Computed values

Compound; Space group; Functional; Volume [Å3/atom]
Ga₂AlPSb₂; I4̄m2; OFR2; 21